formula  symmetry  functional  result
CsCu2I3  Cmcm, orthorhombic  the study of doping limits (r²SCAN+rVV10, against HSE06's band edges)  depth of the n-type pinning level below the bottom of the conduction band 2.47 eV
rock-salt PbTe  Fm-3m  the study of doping limits (r²SCAN+rVV10, against HSE06's band edges)  depth of the n-type pinning level below the bottom of the conduction band 0.04 eV; p-type pinning level E_pin − E_VBM -0.34 eV
NaYTe2  R-3m, rhombohedral  the study of doping limits (r²SCAN+rVV10, against HSE06's band edges)  depth of the n-type pinning level below the bottom of the conduction band -0.56 eV; p-type pinning level E_pin − E_VBM 0.01 eV
Ca2MgAs2  Cmc21  the study of doping limits (r²SCAN+rVV10, against HSE06's band edges)  depth of the n-type pinning level below the bottom of the conduction band -0.16 eV; p-type pinning level E_pin − E_VBM 0.30 eV
ZnSnF4  P-1, triclinic  the study of doping limits (r²SCAN, against HSE06's band edges)  depth of the n-type pinning level below the bottom of the conduction band 1.62 eV; p-type pinning level E_pin − E_VBM 1.75 eV
cubic cadmium telluride  -  the study of doping limits (r²SCAN+rVV10, against HSE06's band edges)  depth of the n-type pinning level below the bottom of the conduction band -0.30 eV; p-type pinning level E_pin − E_VBM -0.26 eV
Cs2SiSe3  C2/m, monoclinic  the study of doping limits (r²SCAN, against HSE06's band edges)  depth of the n-type pinning level below the bottom of the conduction band 0.47 eV
rock-salt thallium bromide  Fm-3m, cubic  the study of doping limits (r²SCAN, against HSE06's band edges)  depth of the n-type pinning level below the bottom of the conduction band 0.52 eV; p-type pinning level E_pin − E_VBM -0.37 eV; lesser of the p-type doping limit above E_V and the n-type doping limit below E_C -0.37 eV